Simulation summary

With HSE06, we obtain for SrTe2O7 (P212121) a theoretical minimum vertical gap between the valence and conduction bands of 3.43 eV.
Calculations on LuNi4Ag (F-43m) with r2SCAN yield a mass density of 10.65 g/cm³, an E_hull (compound itself excluded from the hull) of 13 meV per atom, an energy of cohesion of 4.58 eV per atom and a DOS(EF) of 0.78 per eV per atom.
With r2SCAN, we obtain for BiNb3O10 (P-1) a shear modulus of elasticity of 63 GPa and a tensile modulus of 159 GPa.
With G0W0@r²SCAN, we obtain for KLa2SbTe2 (P-3m1) (start: r²SCAN) a minimum over k of Ec(k) − Ev(k) in r2SCAN-based G0W0 of 1.85 eV and a difference between the direct and fundamental band gaps (G0W0 from r2SCAN) of 0.71 eV.
With r2SCAN, we obtain for ScAg3Hg2 (P21/m) an atomic volume of 19.1 A^3/atom.
With r²SCAN+U+rVV10, we obtain for FeReO5 (C2/c) an atomic volume of 15.1 A^3/atom.
Calculations on Hg3CdTe4 (P-43m) with the study of doping limits (r²SCAN+rVV10, against HSE06's band edges) yield an n-type doping limit (E_CBM − EF) of -0.52 eV and a p-type doping limit above the VBM of -0.30 eV.
Calculations on Rb2Au (P-3m1) with r²SCAN+rVV10 (remark: the magnetic order is undecided) yield a maximum local magnetic moment of 0.02 μ_B, a saturation magnetization of 0.03 T and a spin polarization ratio at the Fermi energy (absolute value) of 1 %.
With r2SCAN, we obtain for TaSiAs (P4/nmm) a bulk modulus B0 of 169 GPa.
Calculations on Ba2LaSF5 (P4/nmm) with r2SCAN yield a mass density of 5.13 g/cm³, an E_hull (compound itself excluded from the hull) of 34 meV per atom and an energy of cohesion of 5.62 eV per atom.
With r2SCAN, we obtain for Ir8Pd3Hg3CdGa3Al6 (P4mm) a shear modulus of elasticity of 75 GPa and a tensile modulus of 195 GPa.
With r2SCAN, we obtain for Ni5Cu12O (P-4m2) a ΔHf of -0.02 eV per atom.
Calculations on (COS)(CO2)7 (P21) with HSE06 yield a theoretical minimum vertical gap between the valence and conduction bands of 6.40 eV.
Calculations on the (110) facet of CuInTeS (I212121) with r²SCAN+rVV10 yield a surface energy σ of 0.50 J/m^2.
Calculations on Fe8Ga (R-3) with r2SCAN yield a magnetic moment of 2.27 μB per atom.
Calculations on the (0001) surface of TiPtGa (P63/mmc) with the study of adsorption in BEEF-vdW (on RPBE's structures) yield a standard deviation of the carbon adsorption energy over the BEEF-vdW ensemble of 0.24 eV.